amorphous C45B34Si21 at 2.609 g/cm³ | r2SCAN+rVV10 (remark: a learned potential made the glass) | Young's modulus E: 295 GPa | average nearest-neighbor bond length: 1.753 angstrom | formation energy: 0.169 eV/atom | p: -5.5 GPa
amorphous Si–C–H (8 at.% Si, 66 at.% C and 26 at.% H, mass density 2.274 g cm⁻³) | r2SCAN+rVV10 (remark: a learned potential made the glass) | Young's modulus E: 200 GPa | mean coordination: 3.45 | average nearest-neighbor bond length: 1.577 angstrom | formation energy: 0.327 eV/atom | p: 8.0 GPa
amorphous Si58B15C14N13 at 2.537 g/cm³ | r2SCAN+rVV10 (remark: a learned potential made the glass) | Young's modulus E: 166 GPa | average nearest-neighbor bond length: 2.028 angstrom | formation energy: 0.0304 eV/atom | p: -1.7 GPa
amorphous Si–C (60 at.% Si and 40 at.% C, mass density 2.342 g cm⁻³) | r2SCAN+rVV10 (remark: a learned potential made the glass) | Young's modulus E: 159 GPa | average nearest-neighbor bond length: 2.018 angstrom | formation energy: 0.303 eV/atom | p: -7.4 GPa